DFT results

crystal & symmetry & system & functional & result \\
\hline
InGeSe3 & R-3 & temperature: 600, bands: hse06, carriers: electrons, doping: 19 & strained cells' stresses (r2SCAN+rVV10) & longitudinal (P-wave) modulus fed into AMSET 57 GPa \\
BaMg2P2 & #164 & - & r²SCAN & calculated direct band gap 2.11 eV \\
CoTc2 (111) surface & #63 & - & r²SCAN & E_vac − EF 4.37 eV \\
Ba3In5Pd6 & #71 & - & r²SCAN & total magnetic moment per atom 0.00 Bohr magnetons per atom \\
Hf2O6Ti & #15 & - & HSE06 & calculated direct band gap 4.86 eV \\
NdSb3Te6 & #11 & - & r2SCAN with independent particles and HSE06's gap, at long wavelengths & long-wavelength birefringence in the independent-particle approximation 0.438; zero-frequency IPA refractive index n(0) 4.61 \\
Ga2Se5 & #12 & - & HSE06 & HSE06 density-of-states hole mass mdh 1.41 mₑ; valence band complexity factor Nv*K* from HSE06 5.2; hole mass mh along the lowest-mass direction with the HSE06 hybrid functional 0.22 mₑ; largest eigenvalue of the HSE06 hole effective mass tensor 3.93 mₑ; minimum vertical separation between the two highest valence bands near the VBM (HSE06) 0.37 eV; assured hole complexity factor calculated with the HSE06 hybrid functional 5.1 \\
beta-rubidium oxalate & - & - & HSE06 & calculated band gap 4.69 eV \\